DFT results

compound & symmetry & system & theory & result \\
\hline
ZrTiAs$_{2}$ & #160 & neutral arsenic-on-zirconium antisite defect ($\mathrm{As_{Zr}}$), supercell of 28 atoms & GGA-PBEsol & density of states N(E) averaged over approximately E$_{F}$ ± 0.4 eV 0.364 states/eV per atom \\
MnGa2 & P4/mmm & Mo substituting for Mn, 25% Mo & TASK & density of states N(E) averaged over approximately E$_{F}$ ± 0.4 eV 0.335 states/eV per atom; spin polarization P close to the Fermi level -34.56 %; net spin magnetic moment per cell 9.013 μ_B; maximum spin magnetic moment on a single atom 3.615 μ_B \\
YIr$_{3}$AlB & #194 & - & LDA & density of states N(E) averaged over approximately E$_{F}$ ± 0.4 eV 0.465 states/eV per atom \\
CrMo$_{3}$C$_{2}$N$_{2}$ & #156 & neutral carbon vacancy ($\mathrm{V_{C}}$) (next to 6 Mo), supercell of 32 atoms & GGA-PBEsol & density of states N(E) averaged over approximately E$_{F}$ ± 0.4 eV 0.442 states/eV per atom \\
Fe$_{12}$B$_{5}$Si & #71 & - & LDA & density of states N(E) averaged over approximately E$_{F}$ ± 0.4 eV 0.997 states/eV per atom; spin polarization P close to the Fermi level -27.74 %; maximum spin magnetic moment on a single atom 2.040 μ_B \\
delta′-NbN & - & niobium-site yttrium ($\mathrm{Y_{Nb}}$), substituted fraction x = 1/18 & HSE & density of states N(E) averaged over approximately E$_{F}$ ± 0.4 eV 0.215 states/eV per atom \\
Zr$_{3}$NbGa$_{2}$C$_{2}$ & #156 & - & HSE & density of states N(E) averaged over approximately E$_{F}$ ± 0.4 eV 0.279 states/eV per atom \\
La$_{2}$Pt$_{3}$GaSi$_{4}$ & #115 & neutral silicon vacancy ($\mathrm{V_{Si}}$) (site 2 of 3), supercell of 30 atoms & GGA-PBEsol & density of states N(E) averaged over approximately E$_{F}$ ± 0.4 eV 0.389 states/eV per atom \\
CoCu$_{3}$Al$_{6}$ & #156 & aluminum-site silicon ($\mathrm{Si_{Al}}$) (site 6 of 6), substituted fraction x = 1/18 & AM05 & density of states N(E) averaged over approximately E$_{F}$ ± 0.4 eV 0.239 states/eV per atom \\
Pb$_{2}$ZrNbO$_{6}$ & #160 & lead-site gallium ($\mathrm{Ga_{Pb}}$) (site 1 of 2), substituted fraction x = 1/8 & optB88-vdW & density of states N(E) averaged over approximately E$_{F}$ ± 0.4 eV 0.305 states/eV per atom \\
LaHfP$_{2}$ & #166 & - & r²SCAN & density of states N(E) averaged over approximately E$_{F}$ ± 0.4 eV 0.341 states/eV per atom \\
linzhiite (FeSi$_{2}$) & - & - & GGA-PBEsol & density of states N(E) averaged over approximately E$_{F}$ ± 0.4 eV 0.407 states/eV per atom \\
TiTaMoRu & #216 & - & r²SCAN+SOC & density of states N(E) averaged over approximately E$_{F}$ ± 0.4 eV 0.657 states/eV per atom \\
Ti$_{2}$ZnAl & #123 & neutral titanium-on-zinc antisite defect ($\mathrm{Ti_{Zn}}$), supercell of 32 atoms & GGA-PBEsol & density of states N(E) averaged over approximately E$_{F}$ ± 0.4 eV 0.974 states/eV per atom \\
MgLa$_{2}$Pd$_{2}$ & #127 & neutral interstitial helium ($\mathrm{He_{i}}$), supercell of 30 atoms & SG4 & density of states N(E) averaged over approximately E$_{F}$ ± 0.4 eV 0.681 states/eV per atom \\
WZnAl$_{2}$ & #119 & tungsten-site zirconium ($\mathrm{Zr_{W}}$), substituted fraction x = 1/9 & HSE & density of states N(E) averaged over approximately E$_{F}$ ± 0.4 eV 0.183 states/eV per atom \\
TiMnAl$_{2}$ & #123 & - & HSE & density of states N(E) averaged over approximately E$_{F}$ ± 0.4 eV 0.376 states/eV per atom; spin polarization P close to the Fermi level -29.19 %; maximum spin magnetic moment on a single atom 3.651 μ_B \\
gamma-Ti3O5 & C2/c & S substituting for O (site 1 of 3), 1 in 20 & r²SCAN & density of states N(E) averaged over approximately E$_{F}$ ± 0.4 eV 0.665 states/eV per atom \\
CrIr4Rh2Pd & P-4m2 & - & TASK & density of states N(E) averaged over approximately E$_{F}$ ± 0.4 eV 0.904 states/eV per atom; spin polarization P close to the Fermi level 22.48 %; maximum spin magnetic moment on a single atom 3.021 μ_B \\
ScRu$_{2}$RhGa$_{4}$ & #166 & gallium-site indium ($\mathrm{In_{Ga}}$) (next to 6 Ga, 1 Rh, 4 Ru and 3 Sc), substituted fraction x = 1/16 & r²SCAN & density of states N(E) averaged over approximately E$_{F}$ ± 0.4 eV 0.355 states/eV per atom \\
Hf$_{6}$CN$_{5}$ & #10 & - & HSE & density of states N(E) averaged over approximately E$_{F}$ ± 0.4 eV 0.222 states/eV per atom \\
RhCo$_{6}$Pt & #123 & platinum-site copper ($\mathrm{Cu_{Pt}}$), substituted fraction x = 1/4 & GGA-PBEsol & density of states N(E) averaged over approximately E$_{F}$ ± 0.4 eV 1.256 states/eV per atom; spin polarization P close to the Fermi level -44.68 %; net spin magnetic moment per cell 44.26 μ_B; maximum spin magnetic moment on a single atom 1.740 μ_B \\
Ti$_{2}$Cd & #12 & - & r²SCAN & density of states N(E) averaged over approximately E$_{F}$ ± 0.4 eV 0.671 states/eV per atom \\
CaAuAl$_{4}$Ge$_{2}$ & #166 & neutral germanium-on-gold antisite defect ($\mathrm{Ge_{Au}}$), supercell of 32 atoms & TASK & density of states N(E) averaged over approximately E$_{F}$ ± 0.4 eV 0.083 states/eV per atom \\